First-principles data

- Pd6CuAg2 (space group C2/m): DFT (r2SCAN) cell volume per atom 15 A^3/atom
- Cs2Co2Mo3O12 (space group P212121): r2SCAN+U cell volume per atom 17 A^3/atom
- HgMnSbI6 (space group P312): r2SCAN+U+rVV10 cell volume per atom 38 A^3/atom
- Ca2TeO5 (space group C2/c): DFT (r2SCAN) cell volume per atom 13 A^3/atom
- ScHfSi2 (space group Amm2): DFT (r2SCAN) cell volume per atom 17 A^3/atom
- CrRuRhSi (space group F-43m): DFT (r2SCAN) cell volume per atom 13 A^3/atom
- Sr5Ca3Mn5Ti3O24 (space group P1): r2SCAN+U cell volume per atom 11 A^3/atom
- Mg30NiTiO32 (space group P4/mmm): r2SCAN+U cell volume per atom 9 A^3/atom